[r2SCAN] TaTiSi [Fddd, No. 70]: formation enthalpy = -0.7 eV per atom
[r2SCAN+rVV10] Ga(010) in contact with orthorhombic perovskite-type LaScO3(001): interface distance d_int = 1.77 Å
[r2SCAN+rVV10 with HSE06 band edges] Pnma Ca2Si(100) on 4H SiC(10-10): valence-band offset (Ca2Si minus SiC) = 0.891 eV, conduction-band offset (Ca2Si minus SiC) = -1.57 eV
[r2SCAN+rVV10] orthorhombic RuP2(101) on top of zinc-blende ZnTe(100): ideal work of separation = 1.24 J/m², shortest nearest-neighbor distance across the interface = 2.29 Å, interfacial dipole shift = 0.314 eV